Simulation summary

DFT (LDA) gives Ruddlesden-Popper Sr3Ti2O7 with 1 Sr replaced by Ba per 2 formula units (stress-free, space group Cmmm, the ideal Ruddlesden-Popper cell's axes a ≤ b) (remark: not checked against measurements) a lattice constant a of 3.870 Å, a lattice constant b of 3.870 Å, a lattice constant c of 20.116 Å, a volume per formula unit of 150.63 Å³ and a mean bond angle at the anions that join octahedra of 178.8 degrees.
DFT-r2SCAN gives Pca2₁ Hf0.5Zr0.5O2 with 3.12% Mg on cation sites, compensated by vacancies on 1.56% of O sites ((111) growth plane, +2% biaxial strain, disorder represented by a single quasi-random Zr16Hf15MgO63 supercell) (remark: not checked against measurements) a lattice constant a of 5.311 Å, a lattice constant b of 5.095 Å and a lattice constant c of 5.117 Å.
DFT-PBEsol gives GaN:Y (33.3 cat%), layered hexagonal structure with the layers fixed flat (epitaxial constraint: wurtzite-phase (0001), biaxial strain -3%, single quasirandom configuration, Ga32Y16N48) (remark: not checked against measurements) a lattice constant a of 3.295 Å and a lattice constant c of 5.886 Å.
DFT-r2SCAN gives Pca2₁ ZrO2 with 6.25% Dy on cation sites, compensated by vacancies on 1.56% of O sites (zero pressure, one Zr30Dy2O63 SQS) (remark: not checked against measurements) a lattice constant a of 5.298 Å, a lattice constant b of 5.089 Å and a lattice constant c of 5.126 Å.
r2SCAN+rVV10 predicts that polar orthorhombic (space group No. 29) HfO2 co-substituted with Y (3.12% of cation sites) and Sc (3.12% of cation sites) plus compensating O-site vacancies (1.56% of O sites) (zero pressure, one Hf30YScO63 SQS) (remark: not checked against measurements) has a lattice constant a of 5.234 Å, a lattice constant b of 5.029 Å and a lattice constant c of 5.066 Å.
DFT (LDA) predicts that B3-type Al0.67Sc0.33N with B at 4.17% cation-site occupancy (zero pressure, one Al30Sc16B2N48 SQS) (remark: not checked against measurements) has a lattice constant a of 4.465 Å.
DFT-PBEsol gives GaN (wurtzite), Sb content 4.17% of cation sites (zero pressure, one Ga46Sb2N48 SQS) (remark: not checked against measurements) a lattice constant a of 3.199 Å and a lattice constant c of 5.231 Å.
DFT (LDA) gives SrTiO3 with the perovskite structure (pseudomorphic (001) layer, equibiaxial strain 0%, crystal symmetry P1, pseudocubic axis convention a ≤ b) (remark: not checked against measurements; its symmetry isn't settled) a lattice constant a of 3.854 Å, a lattice constant b of 3.854 Å, a lattice constant c of 3.866 Å, a volume per formula unit of 57.40 Å³, a mean bond angle at the anions that join octahedra of 171.3 degrees and a largest deviation of a cell angle from 90° of 0.1 degrees.
r2SCAN+rVV10 predicts that rutile TiO2 ((001) film at -0.5% biaxial strain, space group P42/mnm, the ideal rutile cell's axes a ≤ b) (remark: not checked against measurements) has a lattice constant a of 4.561 Å, a lattice constant b of 4.561 Å, a lattice constant c of 2.960 Å and a volume per formula unit of 30.79 Å³.
DFT-PBEsol predicts that (Zn, Si)-codoped w-GaN with Zn on 16.7% and Si on 16.7% of cation sites (zero pressure, one Ga32Zn8Si8N48 SQS) (remark: not checked against measurements) has a lattice constant a of 3.153 Å and a lattice constant c of 5.138 Å.
r2SCAN+rVV10 gives polar orthorhombic (Pca21) Hf0.5Zr0.5O2 with In on 6.25% of the cation sites and Ta on 6.25% of the cation sites (stress-free, one quasi-random Hf14Zr14In2Ta2O64 cell) (remark: not checked against measurements) a lattice constant a of 5.250 Å, a lattice constant b of 5.033 Å and a lattice constant c of 5.062 Å.
DFT (LDA) predicts that a (110)-oriented SrTiO3/CaZrO3 perovskite superlattice (1 and 1 cation planes in turn, stress-free, space group Ccc2, pseudocubic axes a ≤ b) (remark: not checked against measurements) has a lattice constant a of 3.887 Å, a lattice constant b of 3.887 Å, a lattice constant c of 4.007 Å, a volume per formula unit of 60.56 Å³, a mean bond angle at the anions that join octahedra of 152.3 degrees and a largest deviation of a cell angle from 90° of 0.1 degrees.
DFT-r2SCAN predicts that intermetallic Ba2Mg17 [R-3m, No. 166] has a lattice constant a (hexagonal axes) of 10.625 Å and a lattice constant c (hexagonal axes) of 15.533 Å.
DFT (LDA) gives Si-substituted Pca2₁ HfO2, 9.38% of cation sites (zero pressure, one Hf29Si3O64 SQS) (remark: not checked against measurements; the polar phase is strongly distorted) a lattice constant a of 5.216 Å, a lattice constant b of 4.920 Å and a lattice constant c of 4.965 Å.
DFT-r2SCAN gives layered hexagonal (held flat) Ga0.75Sc0.25N with La on 2.08% of the cation sites (stress-free, one quasi-random Ga35Sc12LaN48 cell) (remark: not checked against measurements) a lattice constant a of 3.438 Å and a lattice constant c of 4.619 Å.
DFT-HSE06 predicts that polar orthorhombic (Pca21) ZrO2 with La on 3.12% of the cation sites and Cl on 1.56% of the anion sites (stress-free, one quasi-random Zr31LaO63Cl cell) (remark: not checked against measurements) has a lattice constant a of 5.303 Å, a lattice constant b of 5.096 Å and a lattice constant c of 5.114 Å.